At the r²SCAN level, an O atom (bonded to 3 In; 3.72 Å from the defect) at interstitial H (charge -1; as H on metal; nearest metals In at 1.9 Å, In at 2.0 Å, Ga at 2.7 Å, In at 3.2 Å and In at 3.2 Å) in amorphous In-Ga oxide (In:Ga = 3:1) (remark: not checked against measurements; a learned potential made the glass; usually not the lowest form at this charge; includes a lasting rearrangement of the glass; without the cell's charged background, about 0.2 eV higher per unit of positive charge; with the core hole its sign may differ) shows an initial-state contribution to the O 1s binding energy shift from the average over O atoms in the defect-free film of -0.44 eV and an O 1s binding energy shift without final-state effects, relative to the same atom in the absence of the defect of 0.00 eV. At the r²SCAN level, an O atom (neighbours Ga at 1.85 Å (which has 4 O), Ga at 1.85 Å (4 O), Ga at 1.97 Å (5 O); 2.5 Å from the defect) at an O vacancy (charge 0; the missing O was bonded to 3 Ga; nearest metals Ga at 1.5 Å, Ga at 2.0 Å, Ga at 2.1 Å, In at 3.5 Å and Ga at 3.7 Å) in amorphous In-Ga-O with In:Ga = 1:5 (remark: not checked against measurements; a learned potential made the glass; with the core hole its sign may differ) shows an initial-state contribution to the O 1s binding energy shift from the average over O atoms in the defect-free film of 0.44 eV and an O 1s binding energy shift without final-state effects, relative to the same atom in the absence of the defect of 0.56 eV. At the r²SCAN level, an O atom (bonded to 1 Ga and 3 Zn; 3.24 Å from the defect) at an O vacancy holding two H (charge 0; as two H on metals; the missing O was bonded to 2 Ga and 1 Zn; nearest metals Ga at 1.8 Å, Ga at 1.9 Å, Zn at 2.4 Å, Zn at 2.6 Å and Ga at 3.4 Å) in amorphous Ga-Zn-O with Ga:Zn = 1:1 (remark: not checked against measurements; a learned potential made the glass; includes a lasting rearrangement of the glass; with the core hole its sign may differ) shows an initial-state contribution to the O 1s binding energy shift from the average over O atoms in the defect-free film of 0.40 eV and an O 1s binding energy shift without final-state effects, relative to the same atom in the absence of the defect of -0.02 eV. At the r²SCAN level, an O atom (bonded to 2 Ga and 1 Zn; 2.73 Å from the defect) at an O vacancy with one H 2.4 Å away (charge -1; as H on metal; the missing O was bonded to 1 Ga and 3 Zn; the metals nearest to the vacant site are Zn at 1.6 Å, Ga at 1.8 Å, Zn at 2.0 Å, Zn at 2.5 Å and Zn at 3.5 Å) in amorphous Ga-Zn-O with Ga:Zn = 1:2 (remark: not checked against measurements; a learned potential made the glass; metals trap two of the electrons, and in HSE06 such forms are almost never as stable as charge +1; without the cell's charged background, about 0.2 eV higher per unit of positive charge; with the core hole its sign may differ) shows an initial-state contribution to the O 1s binding energy shift from the average over O atoms in the defect-free film of 0.03 eV and an O 1s binding energy shift without final-state effects, relative to the same atom in the absence of the defect of -0.10 eV. At the r²SCAN level, an O atom (bonded to 3 Ga; 2.72 Å from the defect) at interstitial H (charge -1; as H on metal; nearest metals Zn at 1.6 Å, Ga at 1.8 Å, Ga at 2.4 Å, Ga at 2.8 Å and Ga at 2.9 Å) in amorphous In-Ga-Zn oxide (In:Ga:Zn = 1:4:1) (remark: not checked against measurements; a learned potential made the glass; usually not the lowest form at this charge; includes a lasting rearrangement of the glass; without the cell's charged background, about 0.2 eV higher per unit of positive charge; with the core hole its sign may differ) shows an initial-state contribution to the O 1s binding energy shift from the average over O atoms in the defect-free film of -0.03 eV and an O 1s binding energy shift without final-state effects, relative to the same atom in the absence of the defect of -0.32 eV. At the r²SCAN level, an O atom (bonded to 1 In and 2 Ga; 3.41 Å from the defect) at an O vacancy (charge 0; the missing O was bonded to 2 In and 1 Ga; nearest metals In at 1.6 Å, Ga at 1.8 Å, In at 2.7 Å, Ga at 3.0 Å and Ga at 3.3 Å) in amorphous In-Ga-O with In:Ga = 1:2 (remark: not checked against measurements; a learned potential made the glass; with the core hole its sign may differ) shows an initial-state contribution to the O 1s binding energy shift from the average over O atoms in the defect-free film of -0.53 eV and an O 1s binding energy shift without final-state effects, relative to the same atom in the absence of the defect of -0.30 eV. At the r²SCAN level, an O atom (bonded to 2 In, 1 Ga and 1 Zn; 2.74 Å from the defect) at an O vacancy holding one H (charge -1; as H on metal; the missing O was bonded to 1 In, 1 Ga and 1 Zn; nearest metals Ga at 1.6 Å, In at 1.9 Å, Zn at 1.9 Å, Ga at 3.2 Å and In at 3.5 Å) in amorphous InGaZnO4 (cooled at 3 K/ps) (remark: not checked against measurements; a learned potential made the glass; metals trap two of the electrons, and in HSE06 such forms are almost never as stable as charge +1; includes a lasting rearrangement of the glass; without the cell's charged background, about 0.2 eV higher per unit of positive charge; with the core hole its sign may differ) shows an initial-state contribution to the O 1s binding energy shift from the average over O atoms in the defect-free film of -0.16 eV and an O 1s binding energy shift without final-state effects, relative to the same atom in the absence of the defect of -0.31 eV. At the r²SCAN level, an O atom (bonded to 1 Ga and 2 Zn; 2.91 Å from the defect) at an O vacancy holding one H (charge +1; as H on metal; the missing O was bonded to 2 Ga and 1 Zn; nearest metals Ga at 1.8 Å, Zn at 2.2 Å, Ga at 2.9 Å, Zn at 3.1 Å and Zn at 3.2 Å) in amorphous In-Ga-Zn oxide (In:Ga:Zn = 1:1:2) (remark: not checked against measurements; a learned potential made the glass; includes a lasting rearrangement of the glass; without the cell's charged background, about 0.2 eV higher per unit of positive charge; with the core hole its sign may differ) shows an initial-state contribution to the O 1s binding energy shift from the average over O atoms in the defect-free film of 0.05 eV and an O 1s binding energy shift without final-state effects, relative to the same atom in the absence of the defect of 0.20 eV. At the r²SCAN level, an O atom (bonded to 3 Ga; 2.71 Å from the defect) at an O vacancy holding two H (charge 0; as two H on metals; the missing O was bonded to 2 Ga and 1 Zn; nearest metals Ga at 1.7 Å, Ga at 1.9 Å, Zn at 2.0 Å, Zn at 3.0 Å and Ga at 3.1 Å) in amorphous Ga-Zn-O with Ga:Zn = 2:1 (remark: not checked against measurements; a learned potential made the glass; with the core hole its sign may differ) shows an initial-state contribution to the O 1s binding energy shift from the average over O atoms in the defect-free film of 0.06 eV and an O 1s binding energy shift without final-state effects, relative to the same atom in the absence of the defect of -0.03 eV. At the r²SCAN level, an O atom (neighbours Zn at 1.86 Å (which has 4 O), Zn at 1.91 Å (5 O), In at 2.04 Å (5 O); H at 2.17 Å; 2.16 Å from the defect) at an O vacancy with one H 2.5 Å away (charge -1; as H on metal; the missing O was bonded to 1 In and 3 Zn; the metals nearest to the vacant site are Zn at 1.5 Å, Zn at 1.7 Å, In at 2.1 Å, Zn at 2.1 Å and Zn at 3.1 Å) in amorphous In-Zn-O with In:Zn = 1:3 (remark: not checked against measurements; a learned potential made the glass; it may ionize in a larger cell; metals trap two of the electrons, and in HSE06 such forms are almost never as stable as charge +1; without the cell's charged background, about 0.2 eV higher per unit of positive charge; with the core hole its sign may differ) shows an initial-state contribution to the O 1s binding energy shift from the average over O atoms in the defect-free film of -0.76 eV and an O 1s binding energy shift without final-state effects, relative to the same atom in the absence of the defect of -0.96 eV. According to r²SCAN, an O atom (bonded to 4 Zn; 2.77 Å from the defect) at an O vacancy holding one H (charge -1; as H on metal; the missing O was bonded to 1 In and 2 Zn; nearest metals Zn at 1.2 Å, In at 1.8 Å, Zn at 2.0 Å, Zn at 3.2 Å and Zn at 3.3 Å) in In-Ga-Zn oxide (amorphous, 2:1:3 metal atomic ratio) (remark: not checked against measurements; a learned potential made the glass; it may ionize in a larger cell; metals trap two of the electrons, and in HSE06 such forms are almost never as stable as charge +1; without the cell's charged background, about 0.2 eV higher per unit of positive charge; with the core hole its sign may differ) has an initial-state contribution to the O 1s binding energy shift from the average over O atoms in the defect-free film of 0.14 eV and an O 1s binding energy shift without final-state effects, relative to the same atom in the absence of the defect of 0.20 eV. At the r²SCAN level, an O atom (bonded to 2 In and 1 Ga; 1.82 Å from the defect) at interstitial H (charge +1; as a hydroxyl; nearest metals Zn at 2.4 Å, Zn at 2.4 Å, In at 2.7 Å, In at 2.9 Å and Ga at 3.0 Å) in In-Ga-Zn oxide (amorphous, 3:1:1 metal atomic ratio) (remark: not checked against measurements; a learned potential made the glass; without the cell's charged background, about 0.2 eV higher per unit of positive charge; with the core hole its sign may differ) shows an initial-state contribution to the O 1s binding energy shift from the average over O atoms in the defect-free film of 0.43 eV and an O 1s binding energy shift without final-state effects, relative to the same atom in the absence of the defect of 0.22 eV. According to r²SCAN, an O atom (bonded to 2 In and 1 Ga; 2.88 Å from the defect) at an O vacancy holding one H (charge +1; as H on metal; the missing O was bonded to 1 In, 1 Ga and 2 Zn; nearest metals Ga at 1.9 Å, Zn at 2.3 Å, In at 2.5 Å, Zn at 2.6 Å and Ga at 3.2 Å) in In-Ga-Zn oxide (amorphous, 3:2:1 metal atomic ratio) (remark: not checked against measurements; a learned potential made the glass; includes a lasting rearrangement of the glass; without the cell's charged background, about 0.2 eV higher per unit of positive charge; with the core hole its sign may differ) has an initial-state contribution to the O 1s binding energy shift from the average over O atoms in the defect-free film of 0.08 eV and an O 1s binding energy shift without final-state effects, relative to the same atom in the absence of the defect of 0.00 eV. At the r²SCAN level, an O atom (bonded to 2 Ga and 1 Zn; 2.67 Å from the defect) at an O vacancy holding one H (charge +1; as H on metal; the missing O was bonded to 3 Ga; nearest metals Ga at 1.6 Å, Ga at 1.9 Å, Ga at 2.3 Å, Ga at 3.2 Å and Ga at 3.6 Å) in amorphous Ga-Zn-O with Ga:Zn = 5:1 (remark: not checked against measurements; a learned potential made the glass; includes a lasting rearrangement of the glass; without the cell's charged background, about 0.2 eV higher per unit of positive charge; with the core hole its sign may differ) shows an initial-state contribution to the O 1s binding energy shift from the average over O atoms in the defect-free film of -0.15 eV and an O 1s binding energy shift without final-state effects, relative to the same atom in the absence of the defect of -0.37 eV. According to r²SCAN, an O atom (bonded to 1 In and 3 Zn; 3.14 Å from the defect) at an O vacancy holding two H (charge 0; as two H on metals; the missing O was bonded to 4 Zn; nearest metals Zn at 1.9 Å, Zn at 1.9 Å, Zn at 2.3 Å, Zn at 2.4 Å and Zn at 3.1 Å) in amorphous In-Zn-O with In:Zn = 1:5 (remark: not checked against measurements; a learned potential made the glass; with the core hole its sign may differ) has an initial-state contribution to the O 1s binding energy shift from the average over O atoms in the defect-free film of 0.13 eV and an O 1s binding energy shift without final-state effects, relative to the same atom in the absence of the defect of -0.08 eV. At the r²SCAN level, an O atom (bonded to 2 In and 1 Zn; 2.85 Å from the defect) at an O vacancy (charge 0; the missing O was bonded to 3 In and 2 Zn; nearest metals Zn at 1.6 Å, In at 1.9 Å, In at 2.4 Å, Zn at 2.4 Å and In at 2.7 Å) in amorphous In-Zn-O with In:Zn = 1:2 (remark: not checked against measurements; a learned potential made the glass; includes a lasting rearrangement of the glass; with the core hole its sign may differ) shows an initial-state contribution to the O 1s binding energy shift from the average over O atoms in the defect-free film of -0.32 eV and an O 1s binding energy shift without final-state effects, relative to the same atom in the absence of the defect of 0.09 eV.